crystal; space group; case; functional; remark; E_vac − E_VBM [eV]; observed
ZnBaP (110); C2/m, monoclinic; film 11.7 angstroms in thickness; PBEsol+D3; -; 2.67; -
CuHgSI; Pna21; (010) surface, 8.3 Å film; r2SCAN; -; 5.39; -
HgCsBrI₂ (010); P2₁/m, monoclinic; film 6.7 angstroms in thickness; PBEsol; -; 6.29; -
Tl₂NaKO₂ (010); Cm, monoclinic; film 7.1 angstroms in thickness; r2SCAN+D3(BJ)-ATM; -; 3.93; -
Tl₂CuAgCl₆ (100); I4/mmm, tetragonal; film 6.9 angstroms in thickness; PBEsol; -; 6.43; -
Cd₃MgSe₃Te (11-20); P3m1, trigonal; film 8.7 angstroms in thickness; HSE06; -; 6.16; -
SnSe₅; C2/m, monoclinic; freestanding sheet, 4L; TASK; -; 5.87; -
Al₃BNP₃ (010); Cm, monoclinic; film 7.0 angstroms in thickness; r2SCAN; -; 5.56; -
Al₂BP₃; -; slab cut parallel to the (100) plane, ≈7-Å-thick layer, indices in the ordered crystal's lattice basis; r2SCAN; -; 5.79; -
AuCsC₂ (110); P4/mmm, tetragonal; film 10.0 angstroms in thickness; r2SCAN+rVV10+SOC; -; 4.40; -
orthorhombic TlO4Cl; Pnma; (010) surface, 8.6 Å film; PBEsol; -; 7.25; -
V₂Ca₂O₇ (110); C2/m, monoclinic; film 16.7 angstroms in thickness; PBEsol+U; -; 6.43; -
Ti₂Hf₃S₁₀; C2/m, monoclinic; freestanding sheet, 1L; r2SCAN; -; 6.46; -
rock-salt LiI (110); -; film 6.3 angstroms in thickness; PBEsol; -; 5.48; LiI (Fm-3m): ionisation energy = 7.3 eV (photoemission threshold)
MgZn2S3; Cmc21; (100) surface, 17.4 Å film; PBEsol+U; -; 6.55; -
AgTlO2; R-3m; (11-20) surface, 8.6 Å film; HSE06; doubtful: this k-mesh is coarse for a metal; 5.85; -
PtSnTiS₆; Cm, monoclinic; freestanding sheet, 2L; OFR2; doubtful; 6.07; -
HgAgRbSe₂ (010); C2/m, monoclinic; film 4.4 angstroms in thickness; PBEsol; -; 4.99; -
TaZrScO₆ (100); P4₂nm, tetragonal; film 9.6 angstroms in thickness; LDA; -; 7.95; -
PbCl₂; -; slab cut parallel to the (001) plane, ~9 Å thick, outermost Cl replaced by Br; LDA; -; 6.52; -
Pb₄GeTe₅ (11-20); R-3m, rhombohedral; film 6.7 angstroms in thickness; HSE06; -; 4.52; -
Hg₂Cd₃SeTe₄ (100); Imm2, orthorhombic; film 4.6 angstroms in thickness; vdW-DF3-opt2; -; 5.38; -
HgCd₄Se₂Te₃ (010); R3m, rhombohedral; film 4.5 angstroms in thickness; HSE06; -; 5.91; -
CaSrNCl (11-20); R3m, rhombohedral; film 7.5 angstroms in thickness; revTPSS; -; 2.58; -
Mg₂C₃ (100); C2/m, monoclinic; film 14.0 angstroms in thickness; PBEsol; -; 4.05; -
ScLa₃O₆ (010); Amm2, orthorhombic; film 9.3 angstroms in thickness; r2SCAN; -; 4.77; -
Al₂In₃AsSb₄ (100); I-4m2, tetragonal; film 8.9 angstroms in thickness; WC; -; 4.51; -
Zn₄HgS₃Te₂ (11-20); R3m, rhombohedral; film 8.1 angstroms in thickness; HSE06; -; 6.07; -
Zn₅MgSe₄Te₂ (10-10); P31m, trigonal; film 12.4 angstroms in thickness; HISS; -; 6.50; -
RbAgI2; I-4m2; (100) surface, 9.0 Å film; LDA; -; 5.54; -
SnAg₂Sc₂S₆ (010); C2/m, monoclinic; film 11.2 angstroms in thickness; HSE06; -; 5.92; -
RuRbF₆ (11-20); R-3m, rhombohedral; film 7.8 angstroms in thickness; HSE06; -; 9.84; -